CaHfN2 (space group R-3m) by r2SCAN+rVV10 => formation energy -1.89 eV per atom
Ag2CuSbS4 (space group I-42m) by r2SCANh => formation energy -0.23 eV per atom
AgCuIn2Te4 (space group I-42m) by r2SCAN+rVV10 => formation energy -0.32 eV per atom
Na2ZnGeS4 (space group I-4) by r2SCAN+rVV10 => formation energy -0.98 eV per atom
MnAsO4 (space group P2_1/c) by r2SCAN+U => formation energy -1.69 eV per atom
Zr4C3O (space group Cmmm) by r2SCAN meta-GGA => formation energy -1.53 eV per atom
PuCo2B2 (space group I4/mmm) by DFT (PBEsol) => formation energy -0.33 eV per atom
Mg5TeSe4 (space group I-4) by r2SCAN meta-GGA => formation energy -1.38 eV per atom
PbLa5Te4 (space group I4/m) by r2SCAN+rVV10 => formation energy -1.68 eV per atom
Rb5DyO4 (space group Pbca) by r2SCAN meta-GGA => formation energy -1.82 eV per atom
Rb2SnO2 (space group P2_12_12_1) by r2SCAN meta-GGA => formation energy -1.52 eV per atom
Mo2Te3Se (space group P6_3/mmc) by r2SCAN+rVV10 => formation energy -0.41 eV per atom
ZnSiN2 (space group Pmc2_1) by r2SCAN meta-GGA => formation energy -0.91 eV per atom
Sc3Se (space group P-6m2) by r2SCAN meta-GGA => formation energy -0.83 eV per atom
Y4Ag3In (space group R-3m) by r2SCAN meta-GGA => formation energy -0.40 eV per atom
Ca23Hf4SnO32 (space group Amm2) by r2SCAN0 => formation energy -3.27 eV per atom
spinel ZnFe2O4 by r2SCAN meta-GGA => formation energy -1.64 eV per atom; vs experiment: formation enthalpy = -1179.1 kJ/mol (cubic, 298 K)
Tl2Nb3S6 (space group R32) by r2SCAN meta-GGA => formation energy -1.15 eV per atom
TiCrAs (space group P-62m), nonmagnetic calculation by r2SCAN meta-GGA => formation energy -0.57 eV per atom
CaCu2Al (space group R-3m) by r2SCAN meta-GGA => formation energy -0.24 eV per atom
Fe5Sn (space group Cmmm) by r2SCAN meta-GGA => formation energy 0.05 eV per atom
NiGaAlO4 (space group P4122) by r2SCAN meta-GGA => formation energy -2.31 eV per atom
Li16CuFe8B7O32 (space group C2) by HSE06 hybrid DFT => formation energy -2.07 eV per atom
RbK15Bi8Cl40 (space group P1) by HSEsol => formation energy -1.63 eV per atom
Hf4NbN5 (space group R-3m) by r2SCAN meta-GGA => formation energy -1.63 eV per atom
Fe21Al2B6 (space group Fm-3m) by r2SCAN meta-GGA => formation energy -0.16 eV per atom
Ca2PtCu (space group P21/m) by r2SCAN meta-GGA => formation energy -0.62 eV per atom
inverse Heusler Mn2CoSi (space group F-43m) by r2SCAN meta-GGA => formation energy -0.32 eV per atom
MgZnO2 (space group P3m1) by HSE06 hybrid DFT => formation energy -2.13 eV per atom
Ni3IrGe2 (space group Pmc21) by r2SCAN meta-GGA => formation energy -0.24 eV per atom
LaNbSi (space group P4/nmm) by r2SCAN meta-GGA => formation energy -0.61 eV per atom
CsCuO (space group Cmcm) by r2SCAN meta-GGA => formation energy -1.08 eV per atom